DFT results

Task: estimate the r2SCAN result for an O atom (of a hydroxyl; neighbours Ga at 1.95 Å (which has 5 O), Zn at 2.03 Å (5 O), In at 2.26 Å (5 O); H at 1.009 Å; 1.01 Å from the defect) at an O vacancy holding two H (charge +2; as one H on metal and a hydroxyl; the missing O was bonded to 2 In, 1 Ga and 1 Zn; nearest metals Ga at 2.0 Å, In at 2.2 Å, Zn at 2.5 Å, In at 2.5 Å and Zn at 3.2 Å) in amorphous InGaZnO4 (remark: such values missed their lab check; a learned potential made the glass).
Answer: oxygen-17 quadrupolar coupling C_Q -4.06 MHz and asymmetry parameter η of the electric field gradient tensor 0.39